Computed values

At the PBEsol ΔSCF on r²SCAN+rVV10 geometries level, a surface Hf atom (bonded to 6 O, and to O of the adsorbate; 1.7 Å below the adsorbate-free surface's top heavy atom) beside the adsorbed product of the step O-H* + O-Hf(OtBu)3* → (O)2Hf(OtBu)2* + tBuOH (earlier: Hf(OtBu)4 binds at O-H and loses OtBu as tBuOH) on surface-hydroxylated m-HfO2(-111) (2.3 OH_t and 2.3 OH_br per nm²) (areal coverage of 0.76 per square nanometer) (remark: its lab check passed, but had no case like this; its calibration, in a metal, may not carry over; the product may have lower forms; less sure for a transition metal in a compound) shows a core-level Hf 4f7/2 binding energy (from the vacuum level of the adsorbate-free surface, calibrated to one measured line) of 21.20 eV.